Calculated properties

Q: What does r2SCAN+rVV10 give for BiNaRaTe$_{3}$ in Cmcm, orthorhombic?
A: The net spin moment is 0.00 μB per atom.

Task: estimate the r2SCAN+rVV10 result for As$_{4}$GeLiSi$_{3}$ in P2/m, monoclinic.
Answer: net spin moment 0.00 μB per atom

Task: estimate the r2SCAN+rVV10 result for RbTe$_{2}$Y in R$\bar{3}$m, rhombohedral.
Answer: net spin moment 0.00 μB per atom

Task: estimate the r²SCAN result for Ga$_{3}$Hf$_{2}$Sc$_{3}$ in P6$_{3}$/mcm, hexagonal.
Answer: net spin moment 0.00 μB per atom

Task: estimate the r2SCAN+rVV10 result for Cu$_{3}$SSe$_{2}$ in P6$_{3}$/mmc, hexagonal.
Answer: net spin moment 0.00 μB per atom

Q: What does r²SCAN give for rock-salt CaTe in Fm-3m?
A: The net spin moment is 0.00 μB per atom.

Task: estimate the r²SCAN result for NaScZr2N4 in R-3m.
Answer: net spin moment 0.00 μB per atom

Q: What does r2SCAN+U+rVV10 give for Cu$_{15}$O$_{16}$ in P$\bar{1}$, triclinic?
A: The net spin moment is 0.00 μB per atom.

Task: estimate the r²SCAN result for Cs2NiPt3Ge4 in C222.
Answer: net spin moment 0.00 μB per atom

Task: estimate the r²SCAN result for HfTi2N in Cmmm.
Answer: net spin moment 0.00 μB per atom

Q: What does r²SCAN give for AuC$_{18}$Si$_{17}$Ta$_{36}$ in R3m, rhombohedral?
A: The net spin moment is 0.00 μB per atom.

Q: What does r2SCAN+U give for K$_{3}$O$_{5}$W in Cmc2$_{1}$, orthorhombic (remark: the magnetic order is undecided)?
A: The net spin moment is 0.11 μB per atom.